Computed values

Within LC-ωPBE-D3(BJ)/SMD//B3LYP-D4 with no outer waters, the complexation of aqueous [RuO(OH)$_4$] by C$_3$H$_4$O$_4$ to form [RuO$_2$(C$_3$H$_3$O$_4$)(OH)(H$_2$O)] with loss of H$_2$O (ligand, in any protonation state: malonate) (remark: not checked against measurements, and ωB97M-V/SMD's mean absolute error on binding constants is 9.3 log units) is found to have a log K value for the reaction at 25 °C of 0.6. Within PBEsol on r2SCAN geometries, an extra Ni atom in amorphous GeSe (mean over cells' lowest sites) (remark: not checked against measurements; a learned potential made the glass; charge or spin leaves the guest in some cells) is found to have a trap level E$_t$ − E$_v$ (2+/1+) of 0.15 eV and a trap level E$_t$ − E$_v$ (1+/0) of 0.26 eV. Within HSE06, a zinc–magnesium defect pair (Zn$_\text{Ga}$–Mg$_\text{Ga}$) in GaN (N↑ − N↓ equivalent to 2 μB at q = 0 and 1 μB at q = -1) (remark: depends on the cell's size; such energies were too low in their lab check) is found to have a vertical emission energy for radiative electron capture at charge state 0 of 2.81 eV, a vertical photoionization energy for electron emission from charge state -1 of 3.16 eV and a vertical optical ionization energy, hole to the valence band, initial charge state 0 of 0.40 eV. Within HSE06, a magnesium–hafnium defect pair (Mg$_\text{Al}$–Hf$_\text{Al}$) in theta-Al$_2$O$_3$ (charge -1, spin 1/2, on the Al site with 6 O at a mean 1.93 Å and the Al site with 6 O at a mean 1.93 Å, about C1 symmetry, nucleus: Hf with 6 O at 2.05 to 2.26 Å, part of the defect and with the most spin) (remark: hardly checked against measurements for such a metal; the orbital term is left out, and may be large; the isotropic part lacks core polarization) is found to have a ¹⁷⁷Hf principal hyperfine coupling constant (smallest in magnitude) of 190 MHz, a hafnium-177 hyperfine interaction tensor eigenvalue with the middle absolute value of 215 MHz and a principal component of A(¹⁷⁷Hf) with the largest absolute value of 230 MHz. A zirconium–sulfur defect pair (Zr$_\text{Al}$–S$_\text{N}$) in AlN (charge +1, spin 1/2, about Cs symmetry, nucleus: Zr with 4 N at 2.04 to 2.42 Å and 1 S at 2.44 Å, part of the defect and with the most spin) was studied in HSE06 (remark: not checked against measurements), where its ⁹¹Zr nuclear quadrupole coupling constant (NQCC) equals -24.2 MHz and its nuclear quadrupole coupling asymmetry η equals 0.03. Hafnium diffusing interstitially in wurtzite BeO (path: the lowest for long-range travel within one plane, charge +4) was studied in PBEsol (remark: a rival form or path lies close; not checked against measurements), where its lowest principal component of the activation elastic dipole tensor, transition state minus the orientation average of the ground state (positive if the crystal expands) equals -15.7 eV, its intermediate principal value of the saddle-point elastic dipole tensor relative to the orientation-averaged ground state (positive = expansive) equals 0.9 eV and its maximum eigenvalue of the elastic dipole difference P$_{saddle}$ − ⟨P$_{gs}$⟩, with ⟨ ⟩ the average over orientations (positive = expansive) equals 20.1 eV. A Si dangling bond (backed by three Si, a centre of the Pb family) with added NH2 near the interface of interface between Si$_4$O$_5$N$_2$ and Si(001) (0.9 angstroms inside the silicon from interface 1) was studied in HSE06 (remark: one site in one model), where its spin-only total magnetic moment of the supercell, charge state 0 equals 0.00 μB. Within r²SCAN, B_Si at the coincidence-site-lattice interface between Si-terminated CoSi$_2$(111) and N-terminated wurtzite AlN(000$\bar{1}$) (energetically preferred site, 1.10 nm² of interface per solute atom, 9:13 surface cells matched at 13.9°, mismatch strain of 0.7% and 0.7% taken up by AlN) (remark: an idealized interface, with no sites tried inside the AlN) is found to have a solute-to-nearest-N distance for the B solute of 1.42 Å, a solute-to-nearest-Co distance for the B solute of 1.81 Å, a QTAIM charge of the B solute of 0.53 e and a Voronoi volume of the B solute of 11.9 Å³. the gas-phase protolysis Pt(MeCp)(CH3)3 + CH3C(O)OH → Pt(CH3C(O)O)(MeCp)(CH3)2 + CH4 was studied in r2SCAN-D4//ωB97X-D3(BJ) (remark: the same calculation in ωB97M-V missed its lab check on activation energies), where its enthalpy of activation at 298 K (singlet pathway, from separated reactants) equals 86.0 kJ/mol. Within PBEsol, the band of the Si-O stretch of O bonded to Hf and Si (mixed with the Hf-O stretch of O bonded to Hf and Si; one mode per cell) at the reacting site before the step O-HfBr3* + NH3 → O-HfBr2(NH2)* + HBr (earlier: HfBr4 binds at O-H and loses Br as HBr) on α-cristobalite SiO2(101) with 4.9 single silanols per nm² (1.6 nm² cell) (remark: such values missed their lab check in r2SCAN+rVV10) is found to have a wave number (harmonic) of 1003 cm-1. Within harmonic transition-state theory on rev-vdW-DF2, the reaction MoO(OH)Cl2* + H* → MoOCl2* + H2O* on Mo/Si-terminated tetragonal MoSi2(110) (remark: this method missed its lab check on barriers; the saddle is only one stage's, and another may be higher; DFT didn't follow the whole path) is found to have a base-10 logarithm of the per-site forward rate constant in s⁻¹ at 200 °C and unit coverages of -2.0, a base-10 logarithm of the per-site forward rate constant in s⁻¹ at 300 °C and unit coverages of 0.6, a base-10 logarithm of the per-site forward rate constant in s⁻¹ at 400 °C and unit coverages of 2.4 and a log10 of the reverse rate constant in s⁻¹ at 300 °C, per site at unit coverages of 5.3. Helium diffusing interstitially in WC (space group P$\bar{6}$m2, no. 187) (highest saddle point for 3D diffusion, He coordinated by 1 C and 2 W, host C displaced from lattice sites) was studied in r²SCAN (remark: rough, from a coarse k-mesh), where its defect relaxation volume equals 6.4 Å³. S on O's site next to W on Hf's site in monoclinic HfO2 (space group P21/c) (charge +2, on the O site with 3 Hf at 2.04 to 2.14 Å, atom: S with 1 W at 2.28 Å, 4 Hf at 2.43 to 3.21 Å and 7 O at 2.60 to 2.92 Å, part of the defect) was studied in HSE06 ΔSCF on r2SCAN geometries (remark: such values missed their lab check, which had only other elements), where its S 2p core-level binding energy shift relative to substitutional S on the O site in charge state 0 equals 1.09 eV. HCOO adsorbed on Ir(211) precovered with hexafluoroacetylacetonate at 1.6 per nm² (1.82 nm² cell, hfac: hexafluoroacetylacetonate) was studied in rev-vdW-DF2 (remark: this method missed its lab check on clean surfaces; the clean surface's cell may differ in width), where its ΔΔE_ads vs. clean surface (positive = weaker binding) equals -0.03 eV. the gas-phase protolysis MoH2Cp2 + H2O2 → MoH(OOH)Cp2 + H2 was studied in r2SCAN-D4//ωB97X-D3(BJ) (remark: the same calculation in ωB97M-V missed its lab check on activation energies), where its enthalpy of activation at 298 K (singlet pathway, from separated reactants) equals 166.3 kJ/mol. A Zn atom (bonded to 4 O; 2.63 Å from the defect) at interstitial H (charge -1; as a hydroxyl; nearest metals Zn at 2.5 Å, Zn at 2.6 Å, Zn at 2.6 Å, Ga at 2.7 Å and In at 2.7 Å) in amorphous In-Ga-Zn-O (In:Ga:Zn = 2:1:3) was studied in r²SCAN (remark: such values missed their lab check; a learned potential made the glass; it may ionize in a larger cell; metals trap two of the electrons, and in HSE06 such forms are almost never as stable as charge +1), where its zinc-67 quadrupolar coupling C_Q equals 12.6 MHz and its asymmetry parameter of the nuclear quadrupole interaction equals 0.73. Within RPBE//r2SCAN+rVV10, the reaction CoCp2 → Co(C5H5)* + C5H5* (dissociative adsorption) on adsorbate-free W(110) (lateral cell area of 1.13 nm²) (remark: r2SCAN+rVV10 missed its lab check on barriers; a higher saddle may lie on the way; the saddle covers only a later part of the step) is found to have an energy barrier measured from an intermediate of 0.33 eV and an apparent activation energy (TS relative to the separated reactants) of -0.67 eV. Within r2SCAN+rVV10 with HSE06 band edges, titanium at an interstitial site (Ti$_\text{i}$) in GaAlSb$_2$ (space group P$\bar{4}$m2, no. 115) (ordered alloy) (remark: a lower state may be missing; a charge may not be stable) is found to have a zero-phonon energy for electron capture at a centre of charge +2 of 0.91 eV, a relaxation energy E$_{rel}$ (electron capture, initial charge +2) of 0.06 eV and a luminescence band width at 300 K for capture of an electron by the defect with charge +2 of 0.13 eV. Within HSE06 on r2SCAN geometries, an O atom (bonded to 4 In; 3.04 Å from the defect) at an O vacancy holding two H (charge 0; as two H on metals; the missing O was bonded to 2 In and 1 Zn; nearest metals Zn at 1.9 Å, In at 2.2 Å, In at 2.4 Å, Zn at 3.2 Å and In at 3.4 Å) in a-InZnO (In:Zn = 5:1) (remark: such values missed their lab check; a learned potential made the glass; the structure isn't a minimum in HSE06) is found to have a C_Q (e²qQ/h) of ¹⁷O of 2.20 MHz. Within r²SCAN, Ag_i in amorphous W$_{64}$B$_{20}$N$_{16}$ (relaxed from the largest voids, site-averaged) (remark: not checked against measurements; a learned potential made the glass; the glass settled further at some sites) is found to have a solution energy with bulk silver as the reference state of 2.05 eV. Within r2SCAN on r2SCAN+rVV10 geometries, a surface O atom (bonded to H and La, and to Al of the adsorbate; 1.1 Å above the adsorbate-free surface's top heavy atom) beside the adsorbed product of the step O-H* + O-AlMe(OiPr)* → (O)2Al(OiPr)* + CH4 (earlier: AlMe2(OiPr) monomer binds at O-H and loses Me as CH4) on hydroxyl-terminated hexagonal La$_2$O$_3$(0001) with a surface OH density of 10.0 nm⁻² (adsorption density 0.83 nm⁻²) (remark: one of several forms of this termination; the surface is metastable, as it has a lower form; the product may have lower forms; a little less sure, as it converged slowly) is found to have a Bader charge on core-ionised O, counting the hole's positive charge of -0.84 e. AlAs (space group F$\bar{4}$3m, no. 216) (fully relaxed (110)[001] shear deformation) was studied in r²SCAN, where its Cauchy shear stress at 1.4% shear strain equals 0.83 GPa, its Cauchy shear stress at 3.5% shear strain equals 2.05 GPa, its Cauchy shear stress at 7% shear strain equals 4.10 GPa, its Cauchy shear stress at 10.5% shear strain equals 6.15 GPa, its Cauchy shear stress at 14% shear strain equals 8.22 GPa and its Cauchy shear stress at 17.5% shear strain equals 10.3 GPa. Within r2SCAN-D4/SMD//B3LYP-D4, Si-N bond breaking by aqueous NH$_4$⁺/HF$_2$⁻ etchant in the Si nitride model cluster Si(NH$_2$)F$_2$-N(SiH$_3$)$_2$ (1 M pre-complexed etchant, +3 explicit H2O, associative route) (remark: this method missed its lab check; in ωB97M-V/SMD it lies below a neighboring minimum, so is no barrier from that side) is found to have an activation free energy ΔG‡ from the isolated reactants to TS1 at 25 °C (H transfer with formation of the Si-F bond) of 28.0 kJ/mol and a TS4 Gibbs energy ΔG referenced to the separate reactants at 25 °C (transfer of hydrogen) of -61.2 kJ/mol. Within PBEsol on HSE06 geometries, a Si vacancy with added 2 H (charge 0; 2.5 Å into the Si0.75Ge0.25 from the Si0.75Ge0.25/SiO2 interface at the channel's upper face; nearest its centre are H at 0.9 Å, H at 0.9 Å and Si at 2.3 Å) in a stack of Si$_{0.75}$Ge$_{0.25}$(001) channel strained to Si with HfO$_2$/SiO$_2$ as gate dielectric (remark: atoms' shifts narrowly missed their lab check; one small model of the interface; the alloy is an ordered stand-in) is found to have an initial-state shift in the 2p binding energy of one silicon atom caused by the defect centered 2.3 Å away of -0.35 eV, an initial-state shift in the 2p binding energy of one silicon atom caused by the defect centered 2.4 Å away of -0.25 eV, an initial-state shift in the 2p binding energy of one silicon atom caused by the defect centered 2.5 Å away of 0.26 eV, an initial-state shift in the 2p binding energy of one silicon atom caused by the defect centered 2.7 Å away of 0.11 eV, an initial-state shift in the 2p binding energy of one silicon atom caused by the defect centered 3.5 Å away of 0.28 eV and an average initial-state Si 2p BE shift due to the defect for 2 atoms 3.7 Å from its center of -0.03 eV. Within TASK, interstitial O near the interface of amorphous HfO2 on amorphous InGa3Zn2O8 (4.1 Å into the amorphous HfO2 from interface 2, bonded to 2 Hf + 1 O at charge 0, bonded to 5 Hf at charge -2) (remark: one site in one model; a metastable level in HSE06; its depth differs with its charge; the same calculation in HSE06 missed its lab check) is found to have an ε(0/-1) − E$_{VBM}$, a-InGa$_3$Zn$_2$O$_8$ of 1.18 eV. Within r2SCAN with HSE06 band edges, silver at an interstitial site (Ag$_\text{i}$) in Al$_7$BN$_8$ (space group Cm, no. 8) (ordered alloy) (remark: a lower state may be missing) is found to have a ZPL energy for hole capture by the 0 charge state of 3.63 eV, a relaxation energy for hole capture in charge state 0 of 1.60 eV, a mean phonon energy of the q → q + 1 hole-capture transition with q = 0 of 76 meV, a lower-bound Huang-Rhys factor for capture of a hole by the defect with charge 0 of 21.2, a classical activation barrier to radiationless hole capture at a centre of charge 0 of 0.64 eV and a FWHM at 300 K of the luminescence from hole capture by a centre of charge 0 of 0.86 eV. the transfer of one chlorine atom from SiH$_2$Cl$_2$* to the surface, leaving SiH$_2$Cl*, on CoSi(100) (Co/Si-terminated, 4.3 preadsorbed PF$_3$/nm²) (lateral cell area: 1.17 nm²) was studied in r2SCAN+rVV10//rev-vdW-DF2 (remark: the same calculation in rev-vdW-DF2 missed its lab check on clean surfaces' barriers; the barrier may be too low, as DFT didn't follow the whole path; the slab's lower magnetic state isn't used), where its activation barrier relative to the adsorbed reactant equals 0.75 eV, its reverse activation energy relative to the separately adsorbed products equals 1.05 eV, its E$_a$,app (from the gas-phase reactant) equals -0.40 eV and its ΔE$_a$,app (covered − clean), with gas-phase reference states equals 1.02 eV. Within rev-vdW-DF2, a single Sb-for-Ta substitution 3.3 Å deep in the N-terminated ε-TaN(10$\bar{1}$1) slab is found to have a Sb height above the topmost atoms of the clean surface of -3.33 Å, a Δr(Sb) relative to the lattice site of 0.03 Å, a minimum Sb–N interatomic distance of 2.19 Å, a minimum Sb–Ta interatomic distance of 2.87 Å, a Sb Bader charge of 0.70 e and a largest host-lattice atomic displacement u$_{max}$ of 0.25 Å. Mn on Ti's site in rutile TiO2 (space group P42/mnm) (charge -2, spin 5/2, about D2h symmetry, nucleus: Mn with 6 O at 2.07 to 2.11 Å, part of the defect and with the most spin) was studied in HSE06 (remark: not checked against measurements), where its nuclear quadrupole coupling constant of ⁵⁵Mn equals 16.9 MHz and its nuclear quadrupole coupling asymmetry η equals 0.29. Within rev-vdW-DF2 on r2SCAN+rVV10 geometries, one Zr atom on free-standing monolayer 1H-MoSe2 with O in place of one Se of the upper face (remark: not checked against measurements; the top is a crossing of two electronic states; the highest hop lies on one face, not in the crossing; a lower state that displaces an atom of the sheet isn't counted) is found to have a permeation barrier across the sheet, referenced to the lowest-energy site of 1.98 eV. Within HSE06 on r2SCAN geometries, a Zn atom (bonded to 4 O; 2.49 Å from the defect) at interstitial H (charge -1; as a hydroxyl; nearest metals Ga at 2.4 Å, Zn at 2.5 Å, Ga at 2.7 Å, Zn at 2.8 Å and Ga at 2.9 Å) in amorphous Ga-Zn oxide (Ga:Zn = 2:1) (remark: such values missed their lab check; a learned potential made the glass; metals trap two of the electrons; includes a lasting rearrangement of the glass; the sign means little, as η is near 1) is found to have a zinc-67 quadrupolar coupling C_Q of -32.7 MHz. Within r²SCAN, interstitial hydrogen in amorphous indium silicon zinc oxide (In:Si:Zn = 3:1:2) (charge -1, H coordinated by Zn at 1.68 Å and In at 1.84 Å, nearest-neighbour O of H at 2.73 Å) (remark: a learned potential made the glass; this method's wavenumbers just missed their lab check) is found to have a highest-frequency H vibrational mode (harmonic) of 1708 cm-1 and a Bader charge on H of -0.43 e.